tantalum disulfide (TaS2) (space group R-3m), +2% uniaxial strain along [0001] by rev-vdW-DF2 => average DOS within approximately ±0.2 eV of the Fermi level 0.499 states/eV per atom, elastic strain energy 0.935 meV atom⁻¹, uniaxial normal stress (compression negative) 0.884 GPa
Zr2SiC (space group P6_3/mmc) by PBEsol => average DOS within approximately ±0.2 eV of the Fermi level 0.348 states/eV per atom
Pt2Pd3Si4 (space group P3m1), at 5 GPa by LDA => average DOS within approximately ±0.2 eV of the Fermi level 0.372 states/eV per atom
silver(II) fluoride (AgF2) (space group Cmce), +1% biaxial strain in the (010) plane by r2SCAN+D3(BJ) => average DOS within approximately ±0.2 eV of the Fermi level 0.530 states/eV per atom, elastic strain energy 1.126 meV atom⁻¹, average in-plane normal stress (+ tensile, − compressive) 1.443 GPa
FeCuGa2 (space group P4/mmm) by v2-sregTM => average DOS within approximately ±0.2 eV of the Fermi level 0.483 states/eV per atom, mean Fermi velocity ⟨v_F⟩ 4.917 10⁵ m/s, degree of spin polarisation around E_F -27.71 %, maximum site-projected spin moment 1.522 μ_B
Ir2Co5 (space group R-3m), +2.25% biaxial strain in the (0001) plane by EV93 => average DOS within approximately ±0.2 eV of the Fermi level 1.244 states/eV per atom, degree of spin polarisation around E_F -46.17 %, maximum site-projected spin moment 1.841 μ_B
YSn3 (space group Pm-3m), on the lattice of USn3 by HSE06 => average DOS within approximately ±0.2 eV of the Fermi level 0.415 states/eV per atom, mean Fermi velocity ⟨v_F⟩ 7.977 10⁵ m/s
BeCu2PbTe4 (space group I-4) by SCAN => average DOS within approximately ±0.2 eV of the Fermi level 0.247 states/eV per atom
W3Mo3Pt2 (space group P-4m2) by PBEsol => average DOS within approximately ±0.2 eV of the Fermi level 0.799 states/eV per atom
Sc4SnSe3 (space group Cmmm), -1.5% biaxial strain in the (010) plane by HSE06 => average DOS within approximately ±0.2 eV of the Fermi level 0.300 states/eV per atom, elastic strain energy 6.448 meV atom⁻¹, average in-plane normal stress (+ tensile, − compressive) -3.376 GPa
SrAg6As2 (space group P4/mmm), at 12 GPa by LDA => average DOS within approximately ±0.2 eV of the Fermi level 0.332 states/eV per atom
ZrCu6Al (space group P4/mmm), on the lattice of ZrPt6Al by PBEsol => average DOS within approximately ±0.2 eV of the Fermi level 0.598 states/eV per atom, Hill-averaged shear modulus G_H 18.70 GPa, E_Hill 51.26 GPa, elastic constant C11 81.02 GPa, elastic constant C12 73.04 GPa, elastic constant C13 52.38 GPa
ordered In0.75Ga0.25As0.75P0.25 (space group P4/mmm) by r2SCAN => average DOS within approximately ±0.2 eV of the Fermi level 0.522 states/eV per atom
CuGe (space group Immm), on the lattice of CuSi by PBEsol => average DOS within approximately ±0.2 eV of the Fermi level 0.274 states/eV per atom, mean Fermi velocity ⟨v_F⟩ 8.770 10⁵ m/s
LuCuBi2 (space group P4/nmm) by HSE06 => average DOS within approximately ±0.2 eV of the Fermi level 0.300 states/eV per atom
Hf2AuAl (space group I4/mmm) by r2SCAN+SOC => average DOS within approximately ±0.2 eV of the Fermi level 0.802 states/eV per atom